Crystal, Symmetry, Functional, Result
Zr2PdCu3In2, P-4m2, r2SCAN meta-GGA, free-carrier plasma frequency 4.0 eV; root-mean-square Fermi velocity 0.67 ×10⁶ m/s; Allen–Dynes logarithmically averaged phonon energy 12 meV; ħω̄_2 15 meV; electron-phonon coupling constant λ times mean square phonon energy 49 meV²; energy below which phonons contribute 50% of the EPC constant λ 11 meV
BaSr2Al2Sn2, Immm, PBEsol+SOC, Drude plasma frequency in the a direction 2.9 eV; plasma frequency along the b axis 2.3 eV; Drude plasma energy ħω_p in the c direction 0.93 eV